When InGaAlN₃ (P3m1) is calculated with r2SCAN+D3(BJ), the computed largest gap near E_F is 0.853 eV and the computed HOMO-LUMO energy gap ΔE_HL is 0.853 eV.
We ran GW (G₀W₀@PBE) on a Zr atom occupying a Hf lattice site in ferroelectric orthorhombic HfO₂ (x_Zr = 25%) and found that its computed largest gap near E_F is 5.622 eV and its computed HOMO-LUMO energy gap ΔE_HL is 5.622 eV. Experimentally, undoped HfO2 (phase not stated) has a band gap of 5.8 eV (approximate).